Simulation summary

crystal	space group	system	theory	remark	result
NbRhCo2	P4/mmm, No. 123	-	optB86b-vdW	-	density of states within about 0.4 eV of the Fermi level 0.965 states/eV per atom
Nb5Te4	I4/m, No. 87	-	r²SCAN+SOC	-	density of states within about 0.4 eV of the Fermi level 0.596 states/eV per atom
LaScGa6	P4/mmm, No. 123	In(Ga) center (next to 8 Ga and 4 La), 1/24 substitution	r²SCAN+SOC	-	density of states within about 0.4 eV of the Fermi level 0.418 states/eV per atom
Ba3CaPd	R-3m, No. 166	Ti(Ca) center, 1/7 substitution	PBEsol	-	density of states within about 0.4 eV of the Fermi level 0.994 states/eV per atom; spin polarisation near the Fermi level 10.11 %; net spin moment of the cell 3.162 μB; largest spin moment on one atom 2.725 μB
Hf3Ir	Pm-3n, No. 223	-	vdW-DF-cx	-	density of states within about 0.4 eV of the Fermi level 1.115 states/eV per atom
ordered W2.5Mo0.5Al	P-4m2, No. 115	Va(Mo)⁰ center, simulation box of 32 atoms	PBEsol	-	density of states within about 0.4 eV of the Fermi level 0.470 states/eV per atom
CrFe5Pd2	I4/mmm, No. 139	-	r²SCAN	doubtful	density of states within about 0.4 eV of the Fermi level 0.801 states/eV per atom; spin polarisation near the Fermi level -52.75 %; largest spin moment on one atom 3.220 μB
NiAs-type AlP	P63/mmc	Cr substituting for Al, 1 in 18	r²SCAN	-	density of states within about 0.4 eV of the Fermi level 0.132 states/eV per atom; spin polarisation near the Fermi level 7.54 %; net spin moment of the cell 2.931 μB; largest spin moment on one atom 2.863 μB
SrCa5Zn6	C2/m, No. 12	Va(Ca)⁰ center (site 3 of 3), simulation box of 36 atoms	r²SCAN	-	density of states within about 0.4 eV of the Fermi level 0.703 states/eV per atom
AgCuBiO4	Imma, No. 74	Bi(i)⁰ center, simulation box of 28 atoms	LDA	-	density of states within about 0.4 eV of the Fermi level 0.366 states/eV per atom; net spin moment of the cell 0.013 μB; largest spin moment on one atom 0.008 μB
Y3IrNi2Al3	P31m	neutral Al interstitial, 27-atom cell	vdW-DF2	-	density of states within about 0.4 eV of the Fermi level 0.619 states/eV per atom
famatinite-type Cu3AsSe4	-	S(Se) center, 1/16 substitution	r²SCAN	-	density of states within about 0.4 eV of the Fermi level 0.341 states/eV per atom
YGa4Al	Pmma, No. 51	Va(Ga)⁰ center (next to 4 Al, 6 Ga and 2 Y), simulation box of 48 atoms	HSE06	-	density of states within about 0.4 eV of the Fermi level 0.313 states/eV per atom
Ir5GaAl4	P4/mmm	neutral Ir vacancy (site 1 of 3), 40-atom cell	rMS-RPBEl	-	density of states within about 0.4 eV of the Fermi level 0.244 states/eV per atom
TaWCr2	P4/mmm	neutral Ta vacancy, 32-atom cell	HSE06	-	density of states within about 0.4 eV of the Fermi level 0.514 states/eV per atom
theta-MnN	I4/mmm	Ni substituting for Mn, 1 in 16	HSE06	-	density of states within about 0.4 eV of the Fermi level 0.194 states/eV per atom; spin polarisation near the Fermi level 7.85 %; largest spin moment on one atom 3.730 μB
RhPt6Au	P4/mmm, No. 123	-	PBEsol	-	density of states within about 0.4 eV of the Fermi level 1.460 states/eV per atom
ScNbPd6	P4/mmm	Au substituting for Pd (next to 4 Nb and 8 Pd), 1 in 24	WC	-	density of states within about 0.4 eV of the Fermi level 0.584 states/eV per atom
Mn13Fe3	Amm2, No. 38	Zn(Fe) center (next to 2 Fe and 10 Mn), 1/6 substitution	r²SCAN	doubtful: two programs disagree under PBEsol	density of states within about 0.4 eV of the Fermi level 0.676 states/eV per atom; spin polarisation near the Fermi level -53.09 %; net spin moment of the cell 112.1 μB; largest spin moment on one atom 3.868 μB
Ca2PtNiN	P4/mmm, No. 123	Sn(Pt) center, 1/6 substitution	rev-vdW-DF2	-	density of states within about 0.4 eV of the Fermi level 0.480 states/eV per atom
Sr2ScIr4Ge3	P-4m2, No. 115	In(Ge) center (4-fold site), 1/12 substitution	r²SCAN	-	density of states within about 0.4 eV of the Fermi level 0.359 states/eV per atom
Co2Cu2Al	R-3m, No. 166	Pb(Al) center, 1/7 substitution	vdW-DF2	doubtful: the cells may be in different spin or electronic states, so their differences needn't come from the stated change	density of states within about 0.4 eV of the Fermi level 0.948 states/eV per atom; net spin moment of the cell 13.03 μB
Ti2SnS2SeTe3	P1, No. 1	-	r²SCAN+D3(BJ)	-	density of states within about 0.4 eV of the Fermi level 0.408 states/eV per atom; energy of mixing from Ti3S2SeTe3 and Sn3S2SeTe3 in the R3 structure 43.82 meV/atom
ordered TiTa0.5Nb0.5C2	P4mm, No. 99	-	HSE06	-	density of states within about 0.4 eV of the Fermi level 0.213 states/eV per atom